1. tetragonal NaCuHgSnSe$_{4}$ (I$\bar{4}$, No. 82), +2.4% biaxial strain in the (110) plane, other dimensions held: r2SCAN meta-GGA average nearest-neighbour interatomic distance 2.565 Å, smallest first-neighbour distance of mercury 2.738 Å, longest Hg–neighbour distance in the first coordination sphere 2.745 Å
2. monoclinic ordered Ba$_{2}$Zn$_{0.25}$Cd$_{0.75}$ (C2/m, No. 12): DFT (PBEsol) N(E) within ~0.4 eV of E$_{F}$ 1.017 states/eV per atom, Voigt–Reuss–Hill shear modulus 10.29 GPa, isotropic Young's modulus in the Voigt–Reuss–Hill (VRH) scheme 25.40 GPa, highest Γ-point phonon frequency of the simulation cell 93.27 cm^-1, Ba$_{2}$Zn–Ba$_{2}$Cd mixing energy (I4/mmm endmembers as reference) 2.858 meV per atom, VRH Poisson's ratio 0.234